Calculated properties

HfO₉Pb₃TiZr (Cm) by SevenNet-0 (machine-learned potential) => enthalpy of formation -2.5 eV atom⁻¹
Ge₃Si₂Sn (P3m1) by revPBE (remark: doubtful: it includes the strain energy of another functional's geometry) => enthalpy of formation 0.1 eV atom⁻¹
Ga₃Se₅TeTl₃ (Cm) by SevenNet-0+D3(BJ) (machine-learned potential) => enthalpy of formation -0.3 eV atom⁻¹
Bi₄S₆Sb₄Se₅Te (Pm) by rev-vdW-DF2 => enthalpy of formation -0.4 eV atom⁻¹
PtNiSi2 (Pmn21) by DFT (LDA) (remark: doubtful: it includes the strain energy of another functional's geometry) => enthalpy of formation -0.6 eV atom⁻¹
Ti8CN3 (C222) by DFT-PBE (remark: doubtful: it includes the strain energy of another functional's geometry) => enthalpy of formation -1.1 eV atom⁻¹
Al₂AsIn₂P₃ (Cm) by DFT-PBEsol => enthalpy of formation -0.4 eV atom⁻¹
Ge₂TiZr (P6̄m2) by DFT-PBEsol (remark: doubtful: it includes the strain energy of another functional's geometry) => enthalpy of formation -0.7 eV atom⁻¹
NbPt₂ (Immm) by MACE-MPA-0 (machine-learned potential) => enthalpy of formation -0.7 eV atom⁻¹
Cl₂HfN₂Sn, sheet by LAK (remark: doubtful: it includes the strain energy of another functional's geometry) => enthalpy of formation -1.2 eV atom⁻¹
MoSeTe₃W (P2₁/m), sheet, 1-layer by r2SCAN+rVV10 => enthalpy of formation -0.2 eV atom⁻¹
GeSi2N4 (Pm) by vdW-DF-C09 (remark: doubtful: it includes the strain energy of another functional's geometry) => enthalpy of formation -1.0 eV atom⁻¹
MoSi₆W₂ (C2/m) by optB86b-vdW (remark: doubtful: it includes the strain energy of another functional's geometry) => enthalpy of formation -0.4 eV atom⁻¹
Ag₂CuIr₉ (Pm) by DFT-PBE (remark: doubtful: it includes the strain energy of another functional's geometry) => enthalpy of formation 0.2 eV atom⁻¹
PdPtF6 (R-3) by DFT-r2SCAN (remark: doubtful: it includes the strain energy of another functional's geometry) => enthalpy of formation -1.4 eV atom⁻¹
Hf₄IrSi₈Zr₃ (Pm) by DFT-r2SCAN => enthalpy of formation -0.8 eV atom⁻¹